{"formula": "intermetallic Sr2Mg12Pt7", "sg": "#174", "case": "metal: Mg", "xc": "r2SCAN meta-GGA", "reductive stability limit versus magnesium metal [V]": 0.12, "Mg capacity of the first reduction step [mAh/g]": 146, "upper limit of the electrochemical stability window vs. Mg [V]": 0.18, "Mg capacity of the first oxidation step [mAh/g]": 102}
{"formula": "Cu8Ga7SbO16 (1 3 0)", "sg": "#12", "xc": "r2SCAN meta-GGA", "surface energy γ [J m-2]": 0.62}
{"formula": "In7AlSb8", "sg": "F-43m", "xc": "a search for surface states (r2SCAN)", "remark": "a narrow gap among heavy atoms, without spin-orbit coupling", "computed extent of unoccupied surface states into the band gap [eV]": 0.00, "computed energy by which filled surface states extend into the bandgap [eV]": 0.00, "computed total extent of surface states into the band gap [eV]": 0.00}
{"formula": "Si2Se", "sg": "#63", "case": "P_{i}", "xc": "the study of a defect (r2SCAN+rVV10, against HSE06's band edges)", "mid-gap defect formation energy in the most favourable chemical-potential limit [eV]": 2.51, "ΔEf of the interstitial (EF at mid-gap, μ of the pure element) [eV]": 2.17}
{"formula": "Ca2HgZn2Se5 (calcium mercury zinc selenide)", "sg": "#119", "xc": "r2SCAN+rVV10", "magnetic moment [μB/atom]": 0.00}
{"formula": "Tl2CrO4", "sg": "Pnma", "xc": "r2SCAN+rVV10", "G-modulus [GPa]": 12, "Young's modulus of elasticity [GPa]": 32}
{"formula": "AgCuZnSnSe4", "sg": "#82", "xc": "r2SCAN meta-GGA", "magnetic moment [μB/atom]": 0.00}
{"formula": "RaGe4O9", "sg": "#150", "xc": "a search for hops corrected in HSE06 (with a learned potential, which alone relaxed some or all structures)", "HSE06 migration barrier of interstitial Cu along the lowest-energy path [eV]": 1.371}
{"formula": "intermetallic Pd6CuGa2", "sg": "#136", "xc": "r2SCAN meta-GGA", "magnetic moment [μB/atom]": 0.00}
{"formula": "Cu2ZnSnTeSe3", "sg": "#1", "xc": "a search for surface states (r2SCAN+rVV10)", "remark": "may differ on a face or cut of like energy; a narrow gap among heavy atoms, without spin-orbit coupling", "computed total extent of surface states into the band gap [eV]": 0.12}
{"formula": "NaBa3SbO6", "sg": "R-3c", "xc": "HSE06 hybrid DFT", "computed Eg^dir [eV]": 4.84}
{"formula": "C54 TiGe2", "sg": "Fddd", "case": "(011) surface", "xc": "r2SCAN meta-GGA", "surface energy γ [J m-2]": 1.43}
{"formula": "Sc3InO (scandium indium oxide)", "sg": "#221", "case": "(1 0 0) face", "xc": "r2SCAN meta-GGA", "surface energy γ [J m-2]": 1.24}
{"formula": "calcite-type gallium borate", "sg": "#167", "xc": "HSE06 hybrid DFT", "computed Eg^dir [eV]": 6.21, "computed energy gap including spin-orbit interaction [eV]": 6.20}
{"formula": "CaGe4O9", "sg": "#5", "xc": "derived from a search for surface states (r2SCAN)", "remark": "may differ on a face or cut of like energy", "surface-to-bulk band gap ratio (semilocal DFT) [%]": 73}
{"formula": "Y5Ni2Te2 (yttrium nickel telluride)", "sg": "#63", "xc": "r2SCAN meta-GGA", "average volume per atom [Å³ per atom]": 25.1}